Simulation summary

Formula; Symmetry; Method; Absorption cross section per unit volume of a small sphere in water from 400 to 700 nm [μm²/μm³]; Absorption cross section per unit volume of a small sphere in water from 700 to 1350 nm [μm²/μm³]
Ca1 Ge2 Pt2; No. 129; r2SCAN; 30; 4.4
cubic barium ruthenium trioxide; -; r2SCAN; 9.6; 29